Computed values

rutile SnO2(110), hydroxylated (terminal OH: 4.7 nm⁻², bridging OH: 4.7 nm⁻²), reaction O-H* + HfCp(NMe2)3 → O-Hf(NMe2)3* + CpH (with further changes of bonds; HfCp(NMe2)3 = (cyclopentadienyl)tris(dimethylamido)hafnium), 1.29 nm² slab cell, gas phase at 10 Pa
functional: transition-state theory on rev-vdW-DF2//r²SCAN+rVV10
remark: this method missed its lab check on sticking probabilities; a higher saddle may lie on the way; a lower path may exist; an electron probably moves on adsorption; sensitive to the slab's thickness; with estimated vibrations
decadic logarithm of the rate coefficient in s⁻¹ for reaction out of the adsorbed state at 250 °C: 0.3

Pt(111) (clean surface), HfCl4 adsorbed on a full inhibitor layer of pyridine (bound by pyridine → C5H4N* + ½ H2; 4.2 per nm²), in-plane cell area 1.67 nm²
functional: r²SCAN+rVV10
remark: not checked against measurements
E_ads of the molecule (negative = bound): -0.60 eV

bare cubic TaN(100), distorted, reaction HfCp2Cl2 → Hf(C5H5)Cl2* + C5H5* (HfCp2Cl2 = dichlorobis(cyclopentadienyl)hafnium), 1.54 nm² cell, gas at 10 Pa
functional: transition-state theory on rev-vdW-DF2//r²SCAN+rVV10
remark: this method missed its lab check on sticking probabilities; a higher saddle may lie on the way; a structure isn't fully relaxed; its electronic state is in doubt; the ideal slab's distortion is peculiar to this cell; the product can fall back, so it assumes a further step that takes 1 s; the saddle covers only part of the step; with estimated vibrations
log10 of the net rate per site in s⁻¹ at 150 °C, ignoring competing reactions: 3.7
log10 of the net rate per site in s⁻¹ at 250 °C, ignoring competing reactions: 3.1
log10 of the net rate per site in s⁻¹ at 350 °C, ignoring competing reactions: 2.6
log10 of the net rate per site in s⁻¹ at 450 °C, ignoring competing reactions: 2.1

amorphous SiO2 with 4.1 OH per nm², bis(ethylcyclopentadienyl)ruthenium adsorbed on a full inhibitor layer of benzoic acid (bound by PhCOOH + OH* → C7H5O2* + H2O; 3.4 per nm²), 1.45 nm² cell, gas at 10 Pa
functional: transition-state theory on rev-vdW-DF2//r²SCAN+rVV10
remark: not checked against measurements; one patch of a glass that a learned potential made; the slab has a lower form; with estimated vibrations
common logarithm of the fraction of sites occupied by the intact molecule at equilibrium at 250 °C, disregarding reactions: -8.5

bare Cu(111), reaction Ru(EtCp)2 → C14H17Ru* + H* (by C-H scission; Ru(EtCp)2 = bis(ethylcyclopentadienyl)ruthenium) at a full inhibitor layer of isopropanol (bound by iPrOH → C3H7O* + ½ H2; 3.4 per nm²), 1.48 nm² cell, gas at 10 Pa
functional: transition-state theory on optB88-vdW//r²SCAN+rVV10
remark: not checked against measurements; the inhibitors move aside, over an unknown barrier; with estimated vibrations
Arrhenius E_a of the reaction from the adsorbed state at 250 °C: 1.93 eV
decadic logarithm of the rate coefficient in s⁻¹ for reaction out of the adsorbed state at 250 °C: -4.7
decadic logarithm of the reverse reaction rate constant, k in s⁻¹, at 250 °C: 7.2
log10 of the fraction of impinging molecules that react at 250 °C: -16.4

clean TiN (100) facet, reaction [C4H7O]* + Mo(CO)6 → [C4H7O]Mo(CO)5* + CO at a full inhibitor layer of butanal (bound by butanal → C4H7O* + ½ H2; 5.6 per nm²), less one molecule per cell,, in-plane cell area 1.78 nm²
functional: r²SCAN+rVV10
remark: not checked against measurements; an unconfirmed saddle
TS energy relative to separated reactants: 1.44 eV
activation energy from the adsorbed state: 2.01 eV

hydroxylated (0001) surface of hexagonal La2O3 with 10.0 OH groups per nm², tricarbonyl(2,3-dimethylbutadiene)ruthenium adsorbed, in-plane cell area 1.20 nm²
functional: r²SCAN+rVV10
remark: the slab has a lower form; the surface has many forms, and lower ones may exist
d_min(H_molecule–La_surface): 2.98 angstrom
sum of the Bader net atomic charges over the adsorbed molecule: -0.03 e

Mo(110) (clean surface), MoO2Cl2 adsorbed on a full inhibitor layer of (dimethylamino)dimethyl(3,3,3-trifluoropropyl)silane (bound by SiMe2(C2H4CF3)(NMe2) → SiC7H15NF3* + ½ H2; 2.0 per nm²), 1.54 nm² slab cell, gas phase at 10 Pa
functional: transition-state theory on optB88-vdW//r²SCAN+rVV10
remark: not checked against measurements; the adsorbed precursor is ionized, so this holds only at about one per cell; with estimated vibrations
common logarithm of the fraction of sites occupied by the intact molecule at equilibrium at 400 °C, disregarding reactions: -6.4

amorphous HfO2 with 6.7 OH per 100 Å² of surface, reaction [C7H5O2]* + HfCl4 → Cl* + [C7H5O2]HfCl3* at a full inhibitor layer of benzoic acid (bound by PhCOOH + OH* → C7H5O2* + H2O; 5.0 per nm²), less one molecule per cell,, 1.19 nm² slab cell, gas phase at 10 Pa
functional: transition-state theory on HSE06-D3(BJ)//r²SCAN+rVV10
remark: not checked against measurements; an unconfirmed saddle; in the adsorbed product the ligand only bridges to the surface; one patch of a glass that a learned potential made; other bonds change too; the product can fall back, so it assumes a further step that takes 1 s; with estimated vibrations
log10 of the net rate per site in s⁻¹ at 150 °C, ignoring competing reactions: -9.9
log10 of the net rate per site in s⁻¹ at 250 °C, ignoring competing reactions: -10.6
log10 of the net rate per site in s⁻¹ at 350 °C, ignoring competing reactions: -11.0

Ru(0001) (clean surface), RuO4 adsorbed on a full inhibitor layer of butanoic acid (bound by nPrCOOH → C4H7O2* + ½ H2; 6.3 per nm²), less one molecule per cell,, 1.57 nm² slab cell, gas phase at 10 Pa
functional: transition-state theory on r²SCAN+rVV10
remark: not checked against measurements; it binds more strongly between the inhibitors; the adsorbed precursor is ionized, so this holds only at about one per cell; with estimated vibrations
common logarithm of the fraction of sites occupied by the intact molecule at equilibrium at 250 °C, disregarding reactions: -2.4

Rh(111) (clean surface), tetrakis(dimethylamido)hafnium adsorbed on a full inhibitor layer of aniline (bound by aniline → C6H6N* + ½ H2; 3.0 per nm²), less one molecule per cell,, in-plane cell area 0.99 nm²
functional: r²SCAN+rVV10
remark: r2SCAN+rVV10's magnetism here may be an artefact
d(Hf_mol···N_inh), shortest: 2.54 angstrom
z-position of the precursor Hf relative to the top heavy atom of the undisturbed layer: 2.4 angstrom
sum of the Bader net atomic charges over the adsorbed molecule: 0.13 e

amorphous WO3 with 4.1 OH per nm² (a model of tungsten's native oxide), carrying the product of O-H* + Ru(EtCp)(NC4H4) → O-Ru(EtCp)* + pyrrole, reaction Ru(EtCp)* + H2 → RuH* + EtCpH, 1.46 nm² cell
functional: optB88-vdW//r²SCAN+rVV10
remark: not checked against measurements; a structure isn't fully relaxed; one patch of a glass that a learned potential made; the reference surface relaxed to a lower form
net reaction energy with reactants and products at infinite separation: 3.72 eV
gaseous product desorption energy: 3.39 eV

W(110) (clean surface), tetrakis(dimethylamido)hafnium adsorbed on a full inhibitor layer of phenol (bound by phenol → C6H5O* + ½ H2; 2.7 per nm²), less one molecule per cell,, in-plane cell area 1.48 nm²
functional: optB88-vdW//r²SCAN+rVV10
remark: not checked against measurements; its electronic state is in doubt
E_ads of the molecule (negative = bound): -1.15 eV

amorphous Si3N4 with 4.3 NH2 and 4.3 NH per nm², Mo(C6H6)2 adsorbed on a full inhibitor layer of acetylacetone (enol) (bound by Hacac + NH2* → C5H7O2* + NH3; 3.4 per nm²), less one molecule per cell,, 1.16 nm² cell
functional: r²SCAN+rVV10
remark: one patch of a glass that a learned potential made; the slab has a lower form
d(C_mol···H_inh), shortest: 2.54 angstrom
z-position of the precursor Mo relative to the top heavy atom of the undisturbed layer: 1.5 angstrom
sum of the Bader net atomic charges over the adsorbed molecule: 0.01 e

amorphous MoO3 slab with a surface OH density of 4.1 per nm², modeling the native oxide on molybdenum, reaction [C4H9O3P]H* + Ru(EtCp)2 → [C4H9O3P]Ru(EtCp)* + EtCpH (Ru(EtCp)2 = bis(ethylcyclopentadienyl)ruthenium) at a full inhibitor layer of butylphosphonic acid (bound by BuPO3H2 + OH* → PC4H10O3* + H2O; 3.4 per nm²), less one molecule per cell,, 1.46 nm² slab cell, gas phase at 10 Pa
functional: transition-state theory on optB88-vdW//r²SCAN+rVV10
remark: not checked against measurements; may be too low, as electrons probably enter the slab's coarsely sampled conduction band; one patch of a glass that a learned potential made; the reference layer relaxed to a lower form; with estimated vibrations
activation energy from the local Arrhenius slope for gaseous product desorption at 250 °C: 1.70 eV
log10 of the desorption rate constant of the gaseous product in s⁻¹ at 250 °C: 2.3

a-Al2O3 (F coverage: 7.2 nm⁻²), reaction Ru(dmbd)(CO)3 → Ru(dmbd)(CO)2* + CO (Ru(dmbd)(CO)3 = tricarbonyl(2,3-dimethylbutadiene)ruthenium), in-plane cell area 1.11 nm²
functional: optB88-vdW//r²SCAN+rVV10
remark: r2SCAN+rVV10 missed its lab check on barriers; one patch of a glass that a learned potential made; the slab has a lower form
activation energy from the adsorbed state: 1.49 eV
TS energy relative to separated reactants: 0.13 eV

NH2- and H-passivated Si(100)-(2×1) with one of each on every dimer and the NH2 groups lined up on a single side of the row, reaction Si-H* + Ru(EtCp)2 → Si-Ru(EtCp)* + EtCpH (Ru(EtCp)2 = bis(ethylcyclopentadienyl)ruthenium) at a full inhibitor layer of butanethiol (bound by BuSH + NH2* → C4H9S* + NH3; 3.4 per nm²), less one molecule per cell,, 1.18 nm² slab cell, gas phase at 10 Pa
functional: transition-state theory on optB88-vdW//r²SCAN+rVV10
remark: not checked against measurements; a spectator ligand has slipped on or left its metal; an unconfirmed saddle; crowded by its periodic images; its electronic state is in doubt; the separated products may be too high; with estimated vibrations
log10 of the net rate per site in s⁻¹ at 150 °C, ignoring competing reactions: -16.4
log10 of the net rate per site in s⁻¹ at 250 °C, ignoring competing reactions: -12.5
log10 of the net rate per site in s⁻¹ at 350 °C, ignoring competing reactions: -10.9

non-crystalline TiO2 with 4.1 OH nm⁻², on which O-H* + MoO2Br2 → O-MoO2Br* + HBr has taken place, H2 adsorbed, in-plane cell area 1.46 nm²
functional: rev-vdW-DF2//r²SCAN+rVV10
remark: not checked against measurements; one patch of a glass that a learned potential made; the precursor's own reaction is doubtful
E_ads of the molecule (negative = bound): -0.08 eV

Ru(0001) surface covered by disordered RuO2 with 3.8 OH/nm² (Ru native-oxide model), reaction O-H* + Ru(tmm)(CO)3 → O-Ru(CO)3(tmm·H)* (Ru(tmm)(CO)3 = tricarbonyl(trimethylenemethane)ruthenium) at a full inhibitor layer of butylphosphonic acid (bound by BuPO3H2 + OH* → PC4H10O3* + H2O; 3.8 per nm²), less one molecule per cell,, 1.57 nm² slab cell, gas phase at 10 Pa
functional: transition-state theory on r²SCAN+rVV10
remark: not checked against measurements; a surface atom is drawn up, over an unknown barrier; from a constrained structure, not a true saddle; one patch of a glass that a learned potential made; the reference layer relaxed to a lower form; with estimated vibrations
log10(ν / s⁻¹) of the reaction out of the adsorbed state at 250 °C: 12.4
decadic logarithm of the rate coefficient in s⁻¹ for reaction out of the adsorbed state at 250 °C: -22.2

Si0.5Ge0.5(100)-(2×1):H (1 H per dimer atom), bis(cyclopentadienyl)ruthenium adsorbed, in-plane cell area 1.22 nm²
functional: optB88-vdW//r²SCAN+rVV10
remark: not checked against measurements; one random arrangement of the alloy
E_ads of the molecule (negative = bound): -0.69 eV